Computed values

According to DFT-HSE06, Hg on the Ti site in tetragonal TiSrO3 (I4/mcm) (charge -1, spin 1/2, about C1 symmetry, nucleus: Ti with 6 O at 1.87 to 2.08 Å, 3.93 Å from the atom with the most spin) (remark: this charge is never the stable one; some of the distortion may be the host's own) has an isotropic hyperfine parameter a for ⁴⁷Ti of -7.18 MHz, a ⁴⁷Ti anisotropic hyperfine coupling b (A∥ = a + 2b) of -1.61 MHz, a quadrupole coupling constant eQV_zz/h for titanium-47 of -20.3 MHz, an asymmetry parameter η of 0.22, a site spin magnetisation (Voronoi-cell integration) of 0.013 electrons and an integrated s spin density inside the atomic PAW sphere of 0.002 electrons.

According to PBEsol on HSE06 geometries, Si on the Hf site next to Ti on the Hf site in polar orthorhombic HfO2 (Pca2_1) (charge +1, spin 1/2, about C1 symmetry, nucleus: Ti with 6 O at 1.84 to 2.24 Å, part of the defect, 5.13 Å from the atom with the most spin) (remark: transition-metal guests' couplings missed their lab check; a lower, rearranged state exists; the electron may be partly the host's own) has an isotropic hyperfine parameter a for ⁴⁷Ti of 0.04 MHz and a ⁴⁷Ti anisotropic hyperfine coupling b (A∥ = a + 2b) of -0.04 MHz.

At the DD-PBE0 on HSE06 geometries level, Ti on Al's site next to Zr on Al's site in wurtzite AlN (P63mc) (charge -1, spin 1/2, about Cs symmetry, nucleus: Ti with 4 N at 2.01 to 2.09 Å, part of the defect, 2.66 Å from the atom with the most spin) (remark: transition-metal guests' couplings missed their lab check; the ground state is unsure) shows an isotropic hyperfine parameter a for ⁴⁷Ti of -7.20 MHz and a ⁴⁷Ti anisotropic hyperfine coupling b (A∥ = a + 2b) of -7.14 MHz.

According to DFT-HSE06, Tc on the Ti site in rutile (TiO2) (charge +1, spin 1, about C2 symmetry, nucleus: Ti with 6 O at 1.93 to 1.99 Å, 3.58 Å from the atom with the most spin, mean of 2 alike) (remark: hardly checked against measurements for such a metal) has an isotropic hyperfine parameter a for ⁴⁷Ti of -1.11 MHz and a ⁴⁷Ti anisotropic hyperfine coupling b (A∥ = a + 2b) of -0.22 MHz.

According to DD-PBE0 on HSE06 geometries, F on the O site next to Ti on the Ga site in β-Ga2O3 (C2/m) (charge +1, spin 1/2, on the O site with 3 Ga at a mean 1.91 Å and the Ga site with 6 O at a mean 2.00 Å, about C1 symmetry, nucleus: Ti with 5 O at 1.95 to 2.14 Å and 1 F at 2.14 Å, part of the defect and with the most spin) (remark: transition-metal guests' couplings missed their lab check; much of the isotropic part may be the PAW potential's error; the orbital term is left out, and may be large) has an isotropic hyperfine parameter a for ⁴⁷Ti of 45.4 MHz.

At the DFT-HSE06 level, C on the O site next to Ti on the Hf site in ZrHfO4 (Pc) (polar orthorhombic phase, Hf and Zr in alternate (001) planes, charge +1, spin 1/2, on the O site with 2 Hf and 1 Zr at a mean 2.11 Å, about C1 symmetry, nucleus: Ti with 6 O at 1.96 to 2.33 Å and 1 C at 2.02 Å, part of the defect, 2.02 Å from the atom with the most spin) (remark: transition-metal guests' couplings missed their lab check; this charge is never the stable one; much of the isotropic part may be the PAW potential's error; the orbital term is left out, and may be large) shows an isotropic hyperfine parameter a for ⁴⁷Ti of 0.36 MHz.